At the r²SCAN level, a Ta-on-W substitution in monoclinic WO₃ (P2₁/c) (remark: this charge state isn't settled) shows a Bader charge of the Ta atom (defect charge +2) of 3.01 e and a Bader charge of the Ta atom (defect charge -1) of 3.05 e.
At the r²SCAN level, interstitial Ta in GaAl7N8 (Cm) (an ordered alloy) shows a Bader charge of the Ta atom (defect charge +5) of 2.52 e, a Bader charge of the Ta atom (defect charge +3) of 1.60 e, a Bader charge of the Ta atom (defect charge +1) of 1.37 e, a Bader charge of the Ta atom (defect charge 0) of 1.73 e and a Bader charge of the Ta atom (defect charge -1) of 1.56 e.
According to r²SCAN, a Ta interstitial in alpha-AlF₃ (R3̄c) has a Bader charge of the Ta atom (defect charge -2) of -0.28 e.
According to r²SCAN, interstitial Ta in alpha-Ga2O3 (R-3c) has a Bader charge of the Ta atom (defect charge +5) of 2.99 e and a Bader charge of the Ta atom (defect charge +3) of 2.40 e.
According to r2SCAN+rVV10, a Ta-on-Zn substitution in zinc-blende ZnTe has a Bader charge of the Ta atom (defect charge +2) of 1.40 e, a Bader charge of the Ta atom (defect charge +1) of 1.24 e, a Bader charge of the Ta atom (defect charge 0) of 1.03 e and a Bader charge of the Ta atom (defect charge -1) of 1.06 e.
At the r²SCAN level, interstitial Ta in wurtzite ZnO (P63mc) (remark: this charge state isn't settled) shows a Bader charge of the Ta atom (defect charge +5) of 3.00 e.
At the r²SCAN level, a Ta interstitial in rhombohedral GaInZnO₄ (R3m) (remark: this charge state isn't settled) shows a Bader charge of the Ta atom (defect charge +3) of 2.31 e.
According to r2SCAN+rVV10, a Ta-on-In substitution in ZB InAs has a Bader charge of the Ta atom (defect charge +2) of 1.58 e and a Bader charge of the Ta atom (defect charge +1) of 1.46 e.